Calculated properties

orthorhombic Ba2PbF6 (Immm, No. 71)
functional: optB88-vdW
mean electron effective mass: 0.96 m_e